Computed values

trigonal ZnMgO2 (space group P3m1, #156) by PBEsol (remark: without LO-TO splitting) -> top optical phonon 635 cm⁻¹
hexagonal Na2GeSnO4 (space group P-6m2, #187) by MACE-MPA-0 (machine-learned potential) (remark: without LO-TO splitting) -> top optical phonon 545 cm⁻¹
rhombohedral SnCu4As10 (space group R3m, #160) by MACE-MPA-0 (machine-learned potential) (remark: without LO-TO splitting) -> top optical phonon 234 cm⁻¹
AuBr, 2D sheet, ε_biax = +2% in plane by SevenNet-l3i5 (machine-learned potential) (remark: doubtful: it relaxed to a cell whose proportions differ from the given one's by over 8%; without LO-TO splitting) -> top optical phonon 214 cm⁻¹
rhombohedral NbGaCs4Cl12 (space group R-3m, #166) by SevenNet-0 (machine-learned potential) (remark: without LO-TO splitting) -> top optical phonon 318 cm⁻¹
trigonal LuYLa2O6 (space group P3m1, #156) by MACE-MPA-0 (machine-learned potential) (remark: without LO-TO splitting) -> top optical phonon 532 cm⁻¹
tetragonal AlGaCo2 (space group P4/mmm, #123), +2% (110) biaxial strain by AM05 (remark: without LO-TO splitting) -> top optical phonon 357 cm⁻¹
orthorhombic Sr2BaSb2 (space group Cmc21, #36) by PET-OMat-S (machine-learned potential) (remark: without LO-TO splitting) -> top optical phonon 152 cm⁻¹
Ta2O5 (space group Cmmm), -2% uniaxial strain along [010] by PBEsol (remark: without LO-TO splitting) -> top optical phonon 901 cm⁻¹
Na2Mn2CS (space group P4mm) by SevenNet-l3i5 (machine-learned potential) (remark: doubtful: it relaxed to a cell whose proportions differ from the given one's by over 8%; without LO-TO splitting) -> top optical phonon 640 cm⁻¹
trigonal ZnHgCdS3 (space group P3m1, #156) by r2SCAN (remark: without LO-TO splitting) -> top optical phonon 326 cm⁻¹
Ni2Ge3 (space group P-3m1) by PBEsol (remark: without LO-TO splitting) -> top optical phonon 209 cm⁻¹